## O_i in a-In-Zn-O (In:Zn = 1:1), at a site where it rests at charge 0 as a peroxide ion, with O bonded to Zn at 2.04 Å, In at 2.21 Å, Zn at 2.27 Å, and O bonded to Zn at 2.07 Å, In at 2.17 Å, Zn at 2.28 Å
r2SCAN results
remark: a learned potential made the glass; not checked against measurements, and a related check on crystals missed; a single hole may be bound too weakly; one site in one model; in a larger cell the conduction band may take its electrons
correlation energy U including structural relaxation: 0.01 eV

## the reaction Ni(acac)* → Ni(CH3C(O)CHC(CH2)O)* + H* on Ni/Si-terminated NiSi(010) (axes b < a < c), acac: acetylacetonate
harmonic transition-state theory on r²SCAN+rVV10//rev-vdW-DF2 results
remark: the same calculation in rev-vdW-DF2 missed its lab check on barriers
log10 k_fwd (s⁻¹) at 200 °C: 5.6
log10 k_fwd (s⁻¹) at 300 °C: 7.1
log10 k_fwd (s⁻¹) at 400 °C: 8.1
log10 of the reverse rate constant in s⁻¹ at 300 °C, per site at unit coverages: -0.1

## elementary step SiF₃N(CH₃)₂* + * → N(CH₃)₂* + SiF₃* on Si-terminated TiSi₂(111) in the C54 phase
harmonic transition-state theory on rev-vdW-DF2 results
remark: this method missed its lab check on barriers; the barrier may be too low, as DFT didn't follow the whole path; DFT didn't follow the whole path
log10 k_fwd (s⁻¹) at 200 °C: 5.4
log10 k_fwd (s⁻¹) at 300 °C: 6.5
log10 k_fwd (s⁻¹) at 400 °C: 7.3
log10 of the reverse rate constant in s⁻¹ at 300 °C, per site at unit coverages: 4.3
log10 of the probability of reaction per surface impingement from the gas at 300 °C: -6.4

## polar orthorhombic ZrO₂, niobium incorporated on the zirconium sublattice
DD-RSH-CAM results
remark: this method missed its lab check
most positive stable charge: 1 e
q_min (lowest stable charge state): -1 e

## oxygen vacancy near the a-Al₂O₃/a-InGaZnO₄ interface, 3-coordinated site (all Al) in amorphous Al₂O₃, 3.1 Å away from interface 2
HSE06 results
remark: one site in one model; one charge is only metastable; this method missed its lab check; includes rebonding
energy of the vertical 0 → +1 charge transition level measured from the valence band edge of amorphous InGaZnO₄: 2.02 eV
E_relax after vertical transition (0 → +1): 1.52 eV
configuration coordinate displacement ΔQ for the +1/0 transition: 3.4 amu^½ Å

## missing oxygen atom near the interface of o-Hf₀.₅Zr₀.₅O₂(100) on a-Al₂O₃, 0.0 Å into the amorphous Al2O3 from interface 1, total charge +1, reaction: H in the O vacancy → the vacancy + H on a nearby anion
r2SCAN results
remark: one path at one site in one model; the products have a lower arrangement; only H's modes are counted; not checked against measurements
zero-point energy contribution to the forward reaction barrier for hydrogen (¹H): -0.069 eV
ΔZPE of the forward barrier for D: -0.049 eV
zero-point correction to the reverse barrier with hydrogen: -0.128 eV
zero-point contribution to the barrier of the back reaction with deuterium: -0.090 eV
ΔZPE of reaction for H: 0.059 eV
reaction ZPE change, products minus reactants, with D: 0.041 eV

## Si in Fd-3m, ordered alloy with C on 1 of 16 Si sites, neutral Si15C cell of symmetry F-43m, in tension along [111], other stresses relaxed
r2SCAN results
true axial stress σ_t under 1% tensile strain: 2.00 GPa
true axial stress σ_t under 2.5% tensile strain: 4.90 GPa
true axial stress σ_t under 5% tensile strain: 9.33 GPa
true axial stress σ_t under 7.5% tensile strain: 13.1 GPa
true axial stress σ_t under 8.8% tensile strain: 14.3 GPa
true axial stress σ_t under 10% tensile strain: 15.0 GPa

## wurtzite GaN, phosphorus incorporated on the nitrogen sublattice, ground-state configuration in each charge state
DD-r²SCAN results
remark: not checked against measurements
E(+/0) - E_VBM: 0.41 eV
pressure coefficient of the energy separation from the VBM up to the (+1/0) level: 0 meV/GPa
rate of change with pressure of E_C − E_T for the (+1/0) level: 38 meV/GPa